Simulation summary

| compound | symmetry | case | theory | remark | electron effective mass [electron masses] | observed |
|---|---|---|---|---|---|---|
| ordered Mg0.1Cd0.1Zn0.8Se | P3m1, No. 156 | -1.5% biaxial strain in the (10-10) plane | DFT-r2SCAN | - | 0.14 | - |
| 15R-SiC | R3m, No. 160 | - | WC | - | 0.35 | electron mass 1 m_e (15R) |
| barium titanium tin oxide Ba2TiSnO6 | P4/mmm, No. 123 | -2.4% uniaxial strain along [001] | SCAN | - | 0.40 | - |
| NaCu3O2 | R-3m | at 2.5 GPa | WC | - | 4.15 | - |
| ZnGeTi2O6 | R3, No. 146 | -1% biaxial strain in the (0001) plane | DFT-PBEsol | - | 1.77 | - |
| ordered Mg0.25Cd0.25Zn0.5O | Pmm2, No. 25 | -3% biaxial strain in the (100) plane | RPBE | - | 0.19 | - |
| AlGaAsP | Pmm2 | +2.4% biaxial strain in the (010) plane, other dimensions held | r2SCAN+rVV10 | doubtful | 0.34 | - |
| ordered W0.5Mo0.5S2 | R3m, No. 160 | +1.5% uniaxial strain along [1-100] | GFN1-xTB (tight binding) | doubtful: it relaxed to a cell whose proportions differ from the given one's by over 8% | 0.83 | - |
| Cs5SeCl3 | P-62m, No. 189 | - | DFT (LDA) | - | 0.48 | - |
| Sc4InN5 | R-3m | - | DFT-r2SCAN | - | 0.41 | - |
| tantalum vanadium oxide TaVO5 | P2_1/m, No. 11 | +2.4% biaxial strain in the (001) plane, other dimensions held | DFT-PBE | - | 2.79 | - |
| ordered WSe0.25S1.75 | Cm, No. 8 | -3% biaxial strain in the (100) plane, other dimensions held | r2SCAN+D3(BJ) | doubtful | 0.44 | - |
| ordered WS0.5Se1.5 | P3m1, No. 156 | -1.5% uniaxial strain along [1-100] | DFT-r2SCAN | doubtful | 0.45 | - |
| MoSeS | C2/m, No. 12 | -2% biaxial strain in the (100) plane | r2SCAN+D3(BJ) | doubtful | 0.53 | - |
| Bi2BrICl4 | - | sheet | DFT-PBE | - | 0.67 | - |
| magnesium cadmium zinc oxide MgCdZnO3 | P2_1, No. 4 | - | mBJ | - | 0.39 | - |
| Ge2Sc2STe4 | Cm | - | DFT-PBE | doubtful | 0.59 | - |
| strontium magnesium sulfide SrMgS2 | R-3m, No. 166 | - | WC | - | 0.44 | - |
| ordered Sn0.25Si0.25Ge0.5O2 | C2/c, No. 15 | - | DFT-r2SCAN | - | 0.28 | - |
| CuPt-ordered GaP0.5As0.5 | - | - | rSCAN | - | 0.11 | - |
| ordered K0.5Na0.5Br | P-3m1, No. 164 | on the lattice of KAgBr2 | rSCAN | - | 0.35 | - |
| B5P2As2Sb | Imm2, No. 44 | - | SCAN | - | 0.34 | - |
| yttrium scandium indium nitride YScInN3 | Imm2, No. 44 | on the lattice of YScGaN3 | DFT-r2SCAN | - | 0.40 | - |
| gold chloride AuCl | - | nanosheet, -0.5% biaxial strain in its plane | WC | - | 3.02 | - |